Computed values

Ni15Mn2Ca2 (R-3m)
functional: r2SCAN
net magnetization: 0.86 Bohr magnetons per atom

Pt6YbRb2 (R-3m)
functional: r2SCAN
theoretical density: 11.86 g/cm³
E_coh: 4.49 eV per atom
total DOS at the Fermi energy: 1.20 per eV per atom

Na2FeO3 (Cmc21)
functional: r2SCAN
maximum on-site magnetic moment: 2.75 μ_B
saturation magnetisation μ_0M_s: 0.00 T

TaKN2 (P212121)
functional: r²SCAN+rVV10
shear modulus μ: 33 GPa
Young's modulus E: 83 GPa

MoRe4Ni3 (Amm2)
functional: r2SCAN
ΔEf: 0.02 eV per atom

K2La2MnTe5 (Cm)
functional: r2SCAN
volume: 37.3 Å^3/atom

Cs3AuSe2 (R-3c)
functional: HSE06
theoretical band gap Eg: 2.77 eV

AgCaYTe3 (R3m)
functional: r2SCAN
net magnetization: 0.00 Bohr magnetons per atom

Cr2TlCsCl6 (Cc)
functional: r²SCAN+U+rVV10
net magnetization: 0.00 Bohr magnetons per atom

orthorhombic Ca2Si
functional: HSE06
theoretical Eg (direct): 0.67 eV
experiment: band gap = 0.9 eV (298 K)

HfTl2O3 (Cmcm)
functional: r²SCAN+rVV10
net magnetization: 0.00 Bohr magnetons per atom

Ti9O (Cm)
functional: PBE
net magnetization: 0.00 Bohr magnetons per atom

Ag3I2Br (Pmmm)
functional: r²SCAN+rVV10
ΔEf: -0.31 eV per atom

PdTa8Se (P4/nmm)
functional: r²SCAN+rVV10
ΔEf: -0.24 eV per atom

Ta3Co3BeP2 (P-62m)
functional: r2SCAN
volume: 12.3 Å^3/atom

Ba2TiReO6 (Fm-3m)
functional: r²SCAN+U
ΔEf: -2.91 eV per atom

LiTlCoS2 (Imma)
functional: r2SCAN
ΔEf: -0.77 eV per atom

β-Ti4Bi2O11
functional: r2SCAN
mean Li half-cell voltage on discharge to 1.5 V: 2.43 V
Li storage capacity down to 1.5 V: 222 mAh/g
volume expansion on discharge to 1.5 V vs. Li metal: 29 %

CoBa4O5 (Immm)
functional: r2SCAN
remark: the magnetic order is undecided
net magnetization: 0.15 Bohr magnetons per atom

CrPdAs (P-62m)
functional: PBE
maximum on-site magnetic moment: 3.16 μ_B
saturation magnetisation μ_0M_s: 0.79 T
magnitude of the spin polarisation of the Fermi-level density of states: 31 %
energetic preference for ferromagnetism over the lowest-lying alternative ordering: 98 meV per magnetic atom

Tc3Nb3Cs2S6 (P-6)
functional: r²SCAN+rVV10
theoretical band gap Eg: 0.87 eV

α-LaB3O6
functional: HSE06
net magnetization: 0.00 Bohr magnetons per atom

KAlC2O6 (C2/c)
functional: r²SCAN+rVV10
theoretical density: 2.84 g/cm³
formation energy ΔEcp relative to the most competing phases: 16 meV per atom
E_coh: 5.84 eV per atom

CuAcSrH6 (P3m1)
functional: r²SCANh
ΔEf: -0.46 eV per atom

Ti2CO (R-3m)
functional: r2SCAN
bulk modulus K: 239 GPa

MnCoAc2O6 (C2/m), element: Co
functional: PBEsol+U+V
mean Hubbard parameter U from linear-response calculations: 8.46 eV
mean extended Hubbard parameter V for metal–ligand pairs (linear response): 0.88 eV
d-projected weight at the valence-band maximum (VBM) within PBEsol+U+V: 12 %

Zr4N3 (R-3m)
functional: r2SCAN
volume: 13.9 Å^3/atom

VBi2AgO6 (P21)
functional: r2SCAN
volume: 15.0 Å^3/atom

CdCsAs (P63/mmc)
functional: HSE06
theoretical band gap Eg: 0.47 eV

KRbCsTe3 (Amm2)
functional: r2SCAN
r2SCAN electronic dielectric constant: 4.04

BeCu2SiS4 (I-4)
functional: r2SCAN
ΔEf: -0.74 eV per atom

IrRhFe (I4mm)
functional: r2SCAN
maximum on-site magnetic moment: 3.08 μ_B
saturation magnetisation μ_0M_s: 0.00 T
magnitude of the spin polarisation of the Fermi-level density of states: 0.0 %
energetic preference for ferromagnetism over the lowest-lying alternative ordering: -126.3 meV per magnetic atom